DD-RSH-CAM predicts that copper at the aluminum position (Cu_Al) in YAG (yttrium aluminum garnet) (Wyckoff 16a site, 6-fold coordinated by O, mean neighbour distance 1.92 Å) has a nearest-neighbor Cu-O distance (charge state -1) of 2.03 angstrom, a Δr(Cu) from the lattice site, q = -1 of 0.00 angstrom, a nearest-neighbor Cu-O distance (charge state -2) of 2.21 angstrom and a Δr(Cu) from the lattice site, q = -2 of 0.01 angstrom.
DD-RSH-CAM gives copper at the magnesium position (Cu_Mg) in MgZnO2 [No. 26] (chemically ordered alloy) a nearest-neighbor Cu-O distance (charge state +3) of 1.81 angstrom, a Δr(Cu) from the lattice site, q = +3 of 0.81 angstrom, a nearest-neighbor Cu-O distance (charge state +1) of 1.85 angstrom, a Δr(Cu) from the lattice site, q = +1 of 0.03 angstrom, a nearest-neighbor Cu-O distance (charge state 0) of 1.90 angstrom and a Δr(Cu) from the lattice site, q = 0 of 0.05 angstrom.